Simulation summary

gas-phase protolysis MoH2Cp2 + HCl → MoH2CpCl + CpH
functional: r2SCAN-D4//ωB97X-D3(BJ)
remark: the same calculation in ωB97M-V missed its lab check on transition metals' reaction enthalpies
H(products) − H(reactants) at 298 K: 116.1 kJ mol⁻¹

the gas-phase oxidative addition PtCl2(CO) + Si2H6 → Pt(SiH3)2Cl2(CO)
functional: CCSD(T)//ωB97X-D3(BJ)
remark: the same calculation in ωB97M-V missed its lab check on transition metals' reaction enthalpies; a species has a lower, rearranged form
H(products) − H(reactants) at 298 K: -175.5 kJ mol⁻¹

the gas-phase oxidative addition Rh(MeCp) + HCl → RhH(MeCp)Cl
functional: PBE0-D3(BJ)//ωB97X-D3(BJ)
remark: the same calculation in ωB97M-V missed its lab check on transition metals' reaction enthalpies
H(products) − H(reactants) at 298 K: -199.8 kJ mol⁻¹

gas-phase reaction AlHCl2 → AlCl + HCl
functional: RPBE//PBE0-D3(BJ)
remark: the same calculation in ωB97M-V missed its lab check
298 K enthalpy of reaction: 188.0 kJ mol⁻¹

gas-phase reaction Ta(NtBu)(NEt2)3 + SiH4 → Ta(NtBu)H(NEt2)2 + SiH3(NEt2)
functional: PBE0-D3(BJ)
remark: not checked against measurements
molar enthalpy of reaction, Δ_rH_m, at 298 K: 53.4 kJ mol⁻¹
reaction entropy at a temperature of 298 K and a pressure of 1 bar: 50 J/(mol K)

the gas-phase reaction ZrH4 + H2O → ZrH3(OH) + H2
functional: CCSD(T)//PBE0-D3(BJ)
remark: not checked against measurements
molar enthalpy of reaction, Δ_rH_m, at 298 K: -204.5 kJ mol⁻¹

the gas-phase reaction WCl5 + SiF(OH)(OSiH3)2 → W(OSiF(OSiH3)2)Cl4 + HCl, second reactant: a molecular model of a silanol beside a fluoride; surface modeled: silica
functional: ωB97M-V//ωB97X-D3(BJ)
remark: not checked against measurements; strong spin-orbit coupling is left out
H(products) − H(reactants) at 298 K: -49.9 kJ mol⁻¹
Gibbs free energy of reaction at 100 °C and 1 bar: -26.9 kJ mol⁻¹
Gibbs free energy of reaction at 200 °C and 1 bar: -21.1 kJ mol⁻¹
Gibbs free energy of reaction at 300 °C and 1 bar: -15.4 kJ mol⁻¹
Gibbs free energy of reaction at 400 °C and 1 bar: -9.9 kJ mol⁻¹

gas-phase reaction CH3CH(CH3)NH2 → CH3CHCH3 + NH2
functional: CCSD(T)//PBE0-D3(BJ)
remark: not checked against measurements
298 K enthalpy of reaction: 356.0 kJ mol⁻¹

gas-phase reaction Al(N(CH3)2)2(EtCp) → Al(cyclo[C(CHCH3)CHCHCHCH])(N(CH3)2) + HN(CH3)2
functional: r2SCAN-D4//PBE0-D3(BJ)
remark: not checked against measurements
298 K enthalpy of reaction: 228.7 kJ mol⁻¹

gas-phase reaction CH3N(CH3)CHCH2 → CH3NCHCH2 + CH3
functional: ωB97M(2)//PBE0-D3(BJ)
298 K enthalpy of reaction: 295.2 kJ mol⁻¹

gas-phase reaction RuO4 → RuO3 + O
functional: r2SCAN+rVV10//PBE0-D3(BJ)
remark: not checked against measurements
298 K enthalpy of reaction: 457.7 kJ mol⁻¹

the gas-phase reaction TiI4 + HF → TiFI3 + HI
functional: ωB97M(2)//PBE0-D3(BJ)
remark: not checked against measurements
molar enthalpy of reaction, Δ_rH_m, at 298 K: -7.8 kJ mol⁻¹